Computed values

When the oxidative addition IrH(PF3)3(g) + SiH4(g) → IrH2(SiH3)(PF3)3(g) is calculated with ωB97X-D3(BJ), the q_Hirshfeld(Ir) in the first reactant is -0.23 e, the length of the reacting Si–H bond in the second reactant is 1.48 angstrom, the Si-H Mayer BO (reacting bond, reactant 2) is 0.96 and the q_Hirshfeld(Si) in reactant 2 is 0.29 e.